[PBEsol] CsTcCl6 in R-3m, Ba substituting for Cs, 1 in 4 (remark: doubtful: the average over energy may be far from the value at the Fermi level itself, and can even change the other way): N(E) within ~0.4 eV of E_F = 0.858 states/eV per atom